(101̄0) YTaN₂ surface [R3̄m], 3.7 Å thin film
functional: r2SCAN
work function: 3.47 eV

(100) Hf₂TiN₃ surface [P2₁/m], 10.8 Å thin film
functional: HSE06
calculated band gap: 0.00 eV

Sr₄ZnIn [P4/mmm], neutral interstitial B atom, periodic cell with 24 atoms
functional: r2SCAN+D3(BJ)-ATM+SOC
density of states within about 0.4 eV of the Fermi level: 0.748 states/eV per atom

La₂Co₂O₅ [C2/c]
functional: PBEsol
formation energy: -2.26 eV/atom

(010) TaWMo₂ surface [Imm2], 6.7 Å thin film
functional: r2SCAN
work function: 4.76 eV

NbNO [C2/m]
functional: r2SCAN
mean distance from Nb to its 6 nearest neighbours: 2.064 Å

Cr2GaC [R-3m]
functional: LDA
remark: doubtful: it includes the strain energy of another functional's geometry
formation energy: -0.11 eV/atom

In₂Ga₃AlAs₆ [P4̄m2]
functional: r2SCAN
lattice constant a: 4.105 Å
lattice constant c: 17.52 Å

BaSO4 [Pnma], (001) surface, 3.6 Å film
functional: OFR2
remark: doubtful: it includes the strain energy of another functional's geometry
surface energy: 0.45 J/m2

Mg6NiO8 [Fm-3m], neutral Mg interstitial, 30-atom cell
functional: MS0
calculated widest gap near the Fermi level: 1.898 eV
calculated gap between filled and empty levels: 0.679 eV

Ta₂Ti₃C₅ [R3̄m], Ge substituting for C (next to 6 Ti), on 1 of 20 sublattice sites
functional: HSE06
substitution energy: 3.68 eV

(010) FeTi₂Si₂ surface [C2/m], 5.6 Å thin film
functional: PBEsol
density of states within about 0.2 eV of the Fermi level: 0.984 states/eV per atom
spin polarisation near the Fermi level: 11.20 %
largest spin moment on one atom: 1.681 μB

La₈As₅S₃ [R3̄m]
functional: LDA
density of states within about 0.4 eV of the Fermi level: 0.340 states/eV per atom

(100) Nb₃Si₂ surface [P4/mbm], 10.1 Å thin film
functional: r2SCAN+SOC
work function: 4.28 eV

NaCeSe₂ [R3̄m]
functional: MS0
remark: doubtful: it includes the strain energy of another functional's geometry
formation energy: -1.82 eV/atom

YFe6Si6 [P6/mmm], (10-11) surface, 3.7 Å film
functional: r2SCAN
surface energy: 1.88 J/m2

LaIrSn [P6̄2m]
functional: PBEsol
density of states within about 0.2 eV of the Fermi level: 0.635 states/eV per atom

TiMoS₂Te₂ [P6̄m2]
functional: r2SCAN+rVV10
lattice constant a: 3.381 Å
lattice constant c: 13.39 Å

MoRu3Si2 [P4/mmm], Mn substituting for Ru (13-fold site), 1 in 12
functional: MACE-MPA-0 (machine-learned potential)
substitution energy: 0.50 eV

Pt₅InGe [P4/mmm], neutral vacant Pt site (12-fold site), periodic cell with 28 atoms
functional: r2SCAN
mean outward shift of the defect site's first shell of neighbours: -0.038 Å
largest shift of a host atom: 0.103 Å

Ti₃Nb₃Ir₂ [Pmm2], neutral vacant Ir site (site 1 of 2), periodic cell with 32 atoms
functional: BEEF-vdW
density of states within about 0.4 eV of the Fermi level: 0.985 states/eV per atom

SrSnP2O8 [C2/m]
functional: HISS
calculated widest gap near the Fermi level: 6.866 eV
calculated gap between filled and empty levels: 6.866 eV
measured: SrSnP2O8 (phase not stated): optical gap = 3.76 eV (UV absorption edge, UV-Vis absorption)

antiperovskite Ca₃SnO [Pm3̄m], Bi substituting for Sn, on 1 of 8 sublattice sites
functional: vdW-DF-cx
remark: doubtful
net spin moment of the cell: 0.233 μB
largest spin moment on one atom: 0.014 μB

HgSbP [P3m1]
functional: PBEsol
density of states within about 0.2 eV of the Fermi level: 0.298 states/eV per atom
mean Fermi velocity: 9.459 10⁵ m/s